orthorhombic Ga3As2P (space group Imm2), light: lamp, lifetime: 1, gap: HSE06, bands: semilocal | HSE06, with r²SCAN's spin-orbit correction | theoretical absorber band gap in the cell 1.64 eV
triclinic In4Zn2HgSe9 (space group P1) | HSE06, with r²SCAN's spin-orbit correction | theoretical absorber band gap in the cell 1.55 eV
LiBaSr2Sc2GaAs2O5 (space group Cmme) | HSE06, with r²SCAN's spin-orbit correction | theoretical absorber band gap in the cell 1.89 eV
AgMg2InTe4 (space group I-4), light: sun, lifetime: 1, gap: HSE06, bands: semilocal | HSE06, with r²SCAN's spin-orbit correction | theoretical absorber band gap in the cell 1.69 eV
LiHg2InS4 (space group I-4), light: 638, lifetime: 1, gap: HSE06, bands: semilocal | HSE06, with r²SCAN's spin-orbit correction | theoretical absorber band gap in the cell 1.87 eV
Ca2MgCdAs2I2 (space group P3m1), light: 450, lifetime: 1, gap: HSE06, bands: semilocal | HSE06, with r²SCAN's spin-orbit correction | theoretical absorber band gap in the cell 1.92 eV
SiTe (space group Cmc21) | HSE06, with r²SCAN's spin-orbit correction | theoretical absorber band gap in the cell 0.93 eV; vs observed: SiTe (amorphous): optical gap 1.24 eV (mobility edge to mobility edge transition, pump-probe reflectivity)